| Crystal | Space group | System | Method | Remark | Result |
|---|---|---|---|---|---|
| CsErS2 | R-3m | at 300 K | r2SCAN+rVV10 | - | 50% thermal conductivity accumulation frequency at 100 nm grain size 59 cm-1; 90% thermal conductivity accumulation frequency at 100 nm grain size 115 cm-1 |
| intermetallic PrPt2 | Fd-3m | hole-type charge carriers | r2SCAN with spin–orbit coupling | The undoped crystal's own electrons and holes change the coefficient by 10 μV/K or more up to 10²¹ per cm³ at 300 K, up to 10²¹ at 600 K and up to 10²¹ at 900 K, and the second set's often at heavier doping and lower temperature too. Those values hang on the overlap, and on giving electrons and holes the same relaxation time | Seebeck coefficient S at T = 300 K and doping concentration 1e+18 cm⁻³ 20 μV/K; Seebeck coefficient S at T = 300 K and doping concentration 1e+19 cm⁻³ 20 μV/K; Seebeck coefficient S at T = 300 K and doping concentration 1e+20 cm⁻³ 20 μV/K; Seebeck coefficient S at T = 300 K and doping concentration 1e+21 cm⁻³ 18 μV/K |